Simulation summary

* polar orthorhombic (Pca21) ZrO2 with V on 3.12% of the cation sites and N on 1.56% of the anion sites, stress-free, one quasi-random Zr31VO63N cell, single domain, axis 1 the long one and 3 along the polarization as counted from fluorite: HSE06 (remark: not checked against measurements) elastic constant C44 86 GPa, elastic constant C55 73 GPa, elastic constant C66 114 GPa
* La,V-codoped polar orthorhombic HfO2 (Pca2₁) with 9.38% La and 9.38% V on the cation sites, fully relaxed (zero stress), one Hf26La3V3O64 SQS realization, single ferroelectric domain, Voigt axes 1 ∥ long lattice vector and 3 ∥ P counted from fluorite: LDA (remark: not checked against measurements) elastic constant C44 73 GPa, elastic constant C55 46 GPa, elastic constant C66 91 GPa